Compound	Space group	Functional	Remark	ΔH_f [eV per atom]
Ge2Si2TaW	P4/mmm	MACE-MPA-0 (machine-learned potential)	-	-0.17
La2ScFeO6	P4/mmm	LDA	-	-3.26
Co7Ta3W3	R3m	PBE	doubtful: it includes the strain energy of another functional's geometry	-0.14
C3GeSi2	P3m1	LDA	doubtful: it includes the strain energy of another functional's geometry	0.56
Mg2SnGeO4	Cm	rev-vdW-DF2	-	-1.90
NbZr3Si4	Pmmm	SCAN	doubtful: it includes the strain energy of another functional's geometry	-0.50
NaNi4ScSi2	P-6m2	PBEsol	-	-0.46
AsSbSeTe2	Imm2	r2SCAN	-	0.10
Al3As3In2P2	R3m	r2SCAN	doubtful: it includes the strain energy of another functional's geometry	-0.52
SiSn	R-3m	r2SCAN	-	0.25
V2CGe	P63/mmc	PBEsol	-	-0.56
N4Sn3	P31c	PBEsol	-	0.20
1T-RhTe2	P-3m1	LDA	doubtful: it includes the strain energy of another functional's geometry	-0.33
Ba2Se6TiZr	P-3m1	PET-OMAD-S (machine-learned potential)	-	-1.57
CMo2N3Ru2	P3m1	PET-MAD-S 1.6 (machine-learned potential)	-	0.14
TiV	R-3m	LDA	doubtful: it includes the strain energy of another functional's geometry	0.25